Computed values

Calculations on B₂NP [P-4m2, #115] with GFN1-xTB (tight binding) yield a bulk modulus K of 235 GPa.

Calculations on MgZn3S2Te2 [P3m1] with PBE+D3(BJ) yield a bulk modulus K of 54 GPa.

Calculations on ScIn₂AlO₆ [R3, #146] with SevenNet-l3i5 (machine-learned potential) yield a bulk modulus K of 170 GPa.

With DFT (r2SCAN), we obtain for ordered W₀.₅Mo₀.₅ [Cmme, #67] a bulk modulus K of 296 GPa.

Measurements on C (Fd-3m) find a bulk modulus of 442 GPa (cubic, 298 K). With SevenNet-l3i5 (machine-learned potential), we obtain for diamond (C) a bulk modulus K of 451 GPa.

Calculations on ordered Cd₀.₅Hg₀.₅BeS₂ [P3m1, #156] with DFT (r2SCAN) yield a bulk modulus K of 70 GPa.

With DFT (PBEsol), we obtain for Al₃As₂Sb [P3m1, #156] (using the Al₃P₂Sb cell parameters) a bulk modulus K of 87 GPa.

Calculations on InPtZn [Imma, #74] with PET-OMat-S (machine-learned potential) yield a bulk modulus K of 103 GPa.

Calculations on BeCd₃Se₂Te₂ [P3m1, #156] with SevenNet-0 (machine-learned potential) (remark: doubtful: the cell is unstable against strain in DFT) yield a bulk modulus K of 39 GPa.

As measured, GaP (F-43m) has a bulk modulus of 88 GPa (293 K). With CHGNet 0.3.0 (machine-learned potential), we obtain for wurtzite GaP [P6₃mc, #186] a bulk modulus K of 88 GPa.

Calculations on LaOCl [P4/nmm, #129] with PET-OMat-S (machine-learned potential) yield a bulk modulus K of 68 GPa.

With PET-OMat-S (machine-learned potential), we obtain for PtCuSn₂ [P-3m1, #164] a bulk modulus K of 98 GPa.